Compound & Symmetry & Case & Functional & Surface energy per unit area [J m-2] & experiment \\
\hline
Pd2ZrAl & R-3m & (0001) surface & DFT-r2SCAN & 1.71 & - \\
Pd4PbGeAs2 & Imm2 & (121) surface & r²SCAN+rVV10 & 1.08 & - \\
Lu$_{2}$Hf (100) surface & C2/m, No. 12 & - & DFT-r2SCAN & 1.08 & - \\
Ba$_{2}$Zn (001) surface & I4/mmm, No. 139 & - & r²SCAN+rVV10 & 0.33 & - \\
(001)-oriented BaZrRh5As2 surface & P4/mmm, No. 123 & - & DFT-PBE & 0.58 & - \\
ordered SrGa$_{1.5}$Al$_{0.5}$ (10$\bar{1}$2) surface & P$\bar{6}$m2, No. 187 & - & DFT-r2SCAN & 0.83 & - \\
K2Mg2(SO4)3 & P213 & (111) surface & DFT-r2SCAN & 0.74 & - \\
La3SnS & Pm-3m & (100) surface & r²SCAN+rVV10 & 0.62 & - \\
Ni$_{2}$ZrAl (10$\bar{1}$2) surface & P6$_{3}$/mmc, No. 194 & without spin polarization & DFT-r2SCAN & 2.10 & - \\
indium monophosphide (110) surface & - & - & r²SCAN+rVV10 & 0.85 & surface energy 0.86 J/m² ((110) face, fracture surface energy) \\
Y$_{2}$ThTe$_{3}$ (10$\bar{1}$1) surface & P$\bar{6}$m2, No. 187 & - & r²SCAN+rVV10 & 0.96 & - \\
CaYNi$_{4}$ (111) surface & F$\bar{4}$3m, No. 216 & - & DFT-r2SCAN & 1.39 & - \\
KNb$_{2}$Se$_{4}$ (010) surface & Pmm2, No. 25 & different surface termination & DFT-r2SCAN & 0.53 & - \\
AuTiS$_{2}$ (0001) surface & P$\bar{6}$m2, No. 187 & - & DFT-PBE & 0.79 & - \\
CsLaRh4P4 & P4/mmm & (001) surface & DFT-r2SCAN & 0.34 & - \\
CsCl-type ScPt (111) surface & - & - & r²SCAN+rVV10 & 1.71 & - \\
ZrCuAu$_{2}$ (331) surface & Fm$\bar{3}$m, No. 225 & - & DFT-r2SCAN & 1.42 & - \\
LuMgIn (11$\bar{2}$1) surface & P$\bar{6}$2m, No. 189 & - & DFT-PBE & 0.98 & - \\
LaMg$_{2}$Pd (010) surface & Cmcm, No. 63 & - & r²SCAN+rVV10 & 1.09 & - \\
C15 LaRu2 & Fd-3m & (111) surface, another cut & DFT-PBE & 1.34 & - \\
Th3Ge2 & P4/mbm & (110) surface & DFT-r2SCAN & 1.46 & - \\
TlPb$_{2}$F$_{7}$ (100) surface & C2/m, No. 12 & - & r²SCAN+rVV10 & 0.51 & - \\
cubic perovskite caesium calcium fluoride (100) surface & Pm$\bar{3}$m, No. 221 & different surface termination & r²SCAN+rVV10 & 0.70 & - \\
NaThBi$_{4}$ (010) surface & Cmcm, No. 63 & - & r²SCAN+rVV10 & 0.41 & - \\